Computed values

Crystal  Symmetry  Case  Functional  Result
CaB2GeO6  R-3  Ga substituting for Ge, 1 in 4  r²SCAN  unit cell dimension a 4.722 angstrom; lattice parameter c 15.72 angstrom; average nearest-neighbor distance at the 6-coordinate dopant site 1.967 angstrom; per-atom volume change ΔV/V_0 1.117 %
TiNb₂Al₂  P4/mbm  -  r²SCAN  unit cell dimension a 7.011 angstrom; lattice parameter c 3.460 angstrom